{"formula": "hydroxyl-covered monoclinic HfO2(-111) with OH densities of 2.3 nm⁻² (terminal) and 2.3 nm⁻² (bridging)", "case": "surface Hf atom (bonded to 6 O and H; 1.6 Å below the adsorbate-free surface's top heavy atom; one of 2 alike) beside intact adsorbed SiH4, at a coverage of 0.76/nm²", "xc": "PBEsol ΔSCF on r2SCAN+rVV10 geometries", "remark": "its lab check passed, but had no case like this; its calibration, in a metal, may not carry over; less sure for a transition metal in a compound", "Hf 4f7/2 binding energy (referenced to the vacuum level of the adsorbate-free surface, calibrated to one measured line) [eV]": 21.03}